Simulation summary

HSE12s gives tetragonal BaZnIn6 [No. 123] a density of states within about 0.4 eV of the Fermi level of 0.270 states/eV per atom.

r2SCAN+D3(BJ)-ATM gives the Li(Na) defect in tetragonal NaBe4As3 [No. 123] (sublattice concentration 1/8) a substitution energy of 0.47 eV.

r2SCAN+D3(BJ) gives monoclinic Zr2SOH2Br2 [No. 6] a hole mass (harmonic mean over directions) of 1.027 m_e and an energy of mixing from ZrSHBr and ZrOHBr in the R3m structure of 9.001 meV/atom.

DFT-PBEsol predicts that the Co(Ni) defect (next to 3 Ge) in hexagonal ordered LaNiGe0.5Si0.5 [No. 187] (sublattice concentration 1/8) has a density of states within about 0.4 eV of the Fermi level of 0.939 states/eV per atom.

DFT (LDA) predicts that a sheet of hexagonal NbTe2 [No. 187] (2L) has a work function of 5.41 eV.

rVV10 gives monoclinic ZrSn2S2Se4 [No. 12] a volume of 25.9 Å³ per atom.

DFT-HSE06 predicts that a (10-11) slab of rhombohedral Ti4Ir2Co [No. 166] (slab thickness = 10.9 Å) (remark: doubtful) has a work function of 3.48 eV.

DFT-PBEsol predicts that orthorhombic Fe2Ir [No. 63] (remark: not the ground state; doubtful) has a volume of 11.5 Å³ per atom.